Computed values

formula & space group & measured & functional & remark & formation energy [eV/atom] \\
\hline
AgCu$_{5}$P & P4/mmm & - & LAK & doubtful: it includes the strain energy of another functional's geometry & 0.05 \\
Ga$_{3}$HgIr$_{4}$ & P4/mmm & - & DFT-HSE06 & doubtful: it includes the strain energy of another functional's geometry & -0.28 \\
Pt$_{2}$SSe$_{5}$V & P3m1 & - & vdW-DF-cx & doubtful: it includes the strain energy of another functional's geometry & -0.47 \\
In$_{4}$PdPt & P4/mmm & - & TM & doubtful: it includes the strain energy of another functional's geometry & -0.41 \\
HfSe$_{6}$TiZr & Cm & - & r2SCAN+D3(BJ) & - & -1.47 \\
Cs2PdHgBr6 & I4/mmm & - & LAK & - & -1.31 \\
CdLa$_{2}$Rh$_{3}$ & R$\bar{3}$m & - & DFT-HSE06 & - & -0.70 \\
Au$_{3}$Ga$_{2}$ & P$\bar{3}$m1 & - & RPA@r2SCAN & - & -0.09 \\
Pb$_{4}$ScTiZr$_{4}$ & P4/m & - & DFT-r2SCAN & - & -0.27 \\
Al2In2PAsSb2 & Amm2 & - & PBEsol+D3(BJ) & doubtful: it includes the strain energy of another functional's geometry & -0.10 \\
AlCdH$_{5}$ & Immm & - & optB88-vdW & - & 0.02 \\
N$_{6}$Sc$_{5}$Y & P4/mmm & - & DFT-PBEsol & - & -2.02 \\
BeHg3S2Se2 & R3m & - & DFT-PBEsol & - & -0.29 \\
NaCl-type indium arsenide & - & InAs (zincblende, F-43m): formation enthalpy -57.7 kJ/mol (300 K) & MS0 & - & -0.05 \\
K2SnI6 & Fm-3m & - & DFT-r2SCAN & - & -1.11 \\
Ni$_{2}$SbZr & P6$_{3}$/mmc & - & DFT-HSE06 & - & -0.68 \\
Ag$_{2}$RaS$_{4}$Si & I222 & - & DFT-PBEsol & - & -0.90 \\
La$_{3}$Se$_{7}$Ta & Cmcm & - & SevenNet-l3i5 (machine-learned potential) & - & -1.57 \\
As$_{4}$Cu$_{2}$Mg$_{2}$Sr$_{3}$ & P$\bar{3}$m1 & - & r2SCAN+rVV10 & - & -1.04 \\
copper(II) sulfide & C2/m & CuS (P63/mmc): formation enthalpy -53.1 kJ/mol (298 K) & TM & doubtful: it relaxed to a cell whose proportions differ from the given one's by over 8% & -0.13 \\
MoS$_{2}$Te$_{2}$Ti & P$\bar{6}$m2 & - & SOGGA & doubtful: it includes the strain energy of another functional's geometry & -0.73 \\
Ti2Pd3NiGe3 & Amm2 & - & DFT-r2SCAN & - & -0.50 \\
Li2HfSSe2 & C2/m & - & MACE-MPA-0 (machine-learned potential) & - & -1.31 \\
BiIn$_{2}$O$_{6}$Y & P$\bar{6}$m2 & - & SevenNet-l3i5 (machine-learned potential) & - & -1.95 \\
LiPtVZn & F$\bar{4}$3m & - & DFT (LDA) & - & -0.39 \\
GeSi$_{2}$SnSr$_{3}$ & Imm2 & - & DFT-PBEsol & - & -0.52 \\
ordered BaIn$_{0.5}$Al$_{0.5}$ & R3m & - & DFT-HSE06 & doubtful: it includes the strain energy of another functional's geometry & -0.34 \\
BeCdSnO4 & P-421m & - & DFT-r2SCAN & - & -1.74 \\
carbon diselenide & Pnma & - & HSE06+D3(BJ) & doubtful: it includes the strain energy of another functional's geometry & 0.79 \\
C$_{2}$SSbZr$_{4}$ & P$\bar{6}$m2 & - & WC & doubtful: it includes the strain energy of another functional's geometry & -1.20 \\
Sn$_{2}$Te & Cmcm & - & DFT (LDA) & - & -0.02 \\
Au$_{6}$MgPt & I4/mmm & - & AM05 & doubtful: it includes the strain energy of another functional's geometry & -0.21 \\